In₂O₃ (Ia-3) at a substitutional Se doping level of 1.9×10²¹/cm³ (6.25% of In positions), periodically repeated neutral dopants, site with 6 O neighbors and point symmetry 1, r2SCAN lattice constants of the pristine host, no SOC
functional: DFT (r2SCAN)
remark: not checked against measurements; another form is close in energy, and other methods may prefer it
calculated centre of gravity of the lowest impurity band in the gap above the valence-band edge: 0.08 eV
calculated bottom of the lowest-lying impurity band within the bandgap, relative to the VBM: 0.03 eV
calculated E_IB,top − E_VBM for the lowest in-gap impurity band: 0.14 eV
occupancy of the lowest-energy impurity band lying in the gap: 100 %
fraction on Se of the lowest impurity band in the gap: 0.0 %
share of the lowest impurity band in the gap residing on Se's neighboring atoms: 32 %

MgZnO₂ (Pmc21) with 12.5% of the Mg sites occupied by Sn (2.6×10²¹ cm⁻³), ordered alloy supercell, periodic charge-neutral doping, pristine r2SCAN lattice constants, SOC not included
functional: HSE06 on r²SCAN geometries
remark: not checked against measurements; the host is distorted throughout the cell
calculated centre of gravity of the lowest impurity band in the gap above the valence-band edge: 0.16 eV
calculated bottom of the lowest-lying impurity band within the bandgap, relative to the VBM: 0.03 eV
calculated E_IB,top − E_VBM for the lowest in-gap impurity band: 0.24 eV
occupancy of the lowest-energy impurity band lying in the gap: 100 %
fraction on Sn of the lowest impurity band in the gap: 0.0 %
share of the lowest impurity band in the gap residing on Sn's neighboring atoms: 24 %

In₂O₃ (Ia-3) at a substitutional I doping level of 1.9×10²¹/cm³ (4.17% of O positions), periodic charge-neutral doping, pristine r2SCAN lattice constants, SOC not included
functional: HSE06 on r²SCAN geometries
remark: not checked against measurements
calculated centre of gravity of the lowest impurity band in the gap above the valence-band edge: 0.19 eV
calculated bottom of the lowest-lying impurity band within the bandgap, relative to the VBM: 0.01 eV
calculated E_IB,top − E_VBM for the lowest in-gap impurity band: 0.40 eV
occupancy of the lowest-energy impurity band lying in the gap: 100 %
fraction on I of the lowest impurity band in the gap: 20 %
share of the lowest impurity band in the gap residing on I's neighboring atoms: 4 %